DFT results

We ran vdW-DF-cx on the (001) surface of NaSbO2 (C2/c) (6.6 Å film) (remark: doubtful: it includes the strain energy of another functional's geometry) and found that its surface energy is 0.6 J/m².
We ran LDA on a (110)-oriented surface of tin silicide (SnSi₂) (I4₁/amd, tetragonal) (slab thickness = 3.5 Å) and found that its surface energy is 1.0 J/m².